Computed values

formula & system & functional & shortest bond from adsorbate O to surface Cu [Å] \\
\hline
OCH3/Cu(111), clean surface & non-dissociative adsorption, θ = 1.14 nm⁻² & RPBE & 2.07 \\